First-principles data

formula  space group  method  result
tetragonal Ti$_4$MoC$_4$  #87  DFT (r2SCAN)  elastic constant (C16) 13.0 GPa
trigonal La$_2$AgGa$_3$  #156  DFT (r2SCAN)  elastic constant (C11) 122 GPa; elastic constant (C12) 50.2 GPa; elastic constant (C13) 48.7 GPa; elastic constant (C33) 72.4 GPa; elastic constant (C44) 47.7 GPa; elastic constant (C14) -2.1 GPa
monoclinic Au$_5$Al  #12  DFT (r2SCAN)  elastic constant (C44) 51.0 GPa; elastic constant (C55) 13.8 GPa; elastic constant (C66) 30.9 GPa; elastic constant (C15) 0.4 GPa; elastic constant (C25) 11.9 GPa; elastic constant (C35) 20.0 GPa
monoclinic Ba$_2$Au$_2$In  #15  DFT (r2SCAN)  elastic constant (C44) 15.7 GPa; elastic constant (C55) 17.5 GPa; elastic constant (C66) 13.3 GPa; elastic constant (C15) -0.1 GPa; elastic constant (C25) 1.4 GPa; elastic constant (C35) 3.0 GPa
monoclinic Ba$_3$SbP  #14  r2SCAN+rVV10  elastic constant (C44) 19.8 GPa; elastic constant (C55) 9.7 GPa; elastic constant (C66) 15.8 GPa; elastic constant (C15) -2.9 GPa; elastic constant (C25) -0.3 GPa; elastic constant (C35) -7.3 GPa
triclinic Ba$_2$CrN$_3$  #2  DFT (r2SCAN)  elastic constant (C11) 116 GPa; elastic constant (C12) 48.7 GPa; elastic constant (C13) 53.4 GPa; elastic constant (C22) 149 GPa; elastic constant (C23) 58.5 GPa; elastic constant (C33) 157 GPa
Co5RhIr4  P-1  DFT (r2SCAN)  elastic constant (C11) 491 GPa; elastic constant (C12) 129 GPa; elastic constant (C13) 145 GPa; elastic constant (C22) 467 GPa; elastic constant (C23) 162 GPa; elastic constant (C33) 442 GPa
monoclinic Ca$_3$Ga$_2$Si$_4$  #12  DFT (r2SCAN)  elastic constant (C46) -1.9 GPa
rhombohedral SnSb$_2$Te$_4$  #166  r2SCAN+rVV10  elastic constant (C11) 78.5 GPa; elastic constant (C12) 18.4 GPa; elastic constant (C13) 20.6 GPa; elastic constant (C33) 37.3 GPa; elastic constant (C44) 27.4 GPa; elastic constant (C14) 13.7 GPa
YSc3O  P21/c  DFT (r2SCAN)  elastic constant (C44) 38.9 GPa; elastic constant (C55) 52.4 GPa; elastic constant (C66) 43.2 GPa; elastic constant (C15) -5.5 GPa; elastic constant (C25) -12.8 GPa; elastic constant (C35) 9.5 GPa
monoclinic Sr$_2$Si$_2$Se$_5$  #14  r2SCAN+rVV10  elastic constant (C11) 63.2 GPa; elastic constant (C12) 22.4 GPa; elastic constant (C13) 26.9 GPa; elastic constant (C22) 75.5 GPa; elastic constant (C23) 22.3 GPa; elastic constant (C33) 59.0 GPa
monoclinic La$_3$B$_2$N$_5$  #14  DFT (r2SCAN)  elastic constant (C44) 64.9 GPa; elastic constant (C55) 66.6 GPa; elastic constant (C66) 72.0 GPa; elastic constant (C15) -1.4 GPa; elastic constant (C25) 0.3 GPa; elastic constant (C35) -1.6 GPa
LiGe2N3  Cmc21  DFT (r2SCAN)  elastic constant (C44) 102 GPa; elastic constant (C55) 80.4 GPa; elastic constant (C66) 82.2 GPa
AsS2  P21  r2SCAN+rVV10  elastic constant (C11) 36.0 GPa; elastic constant (C12) 2.8 GPa; elastic constant (C13) 13.0 GPa; elastic constant (C22) 43.7 GPa; elastic constant (C23) 6.1 GPa; elastic constant (C33) 36.3 GPa
monoclinic AgBSe$_2$  #12  r2SCAN+rVV10  elastic constant (C44) 4.2 GPa; elastic constant (C55) 6.8 GPa; elastic constant (C66) 15.4 GPa; elastic constant (C15) -2.8 GPa; elastic constant (C25) -5.2 GPa; elastic constant (C35) -5.6 GPa
Y3Ni2Ir7  R-3m  DFT (r2SCAN)  elastic constant (C11) 349 GPa; elastic constant (C12) 182 GPa; elastic constant (C13) 138 GPa; elastic constant (C33) 358 GPa; elastic constant (C44) 67.4 GPa; elastic constant (C14) 20.5 GPa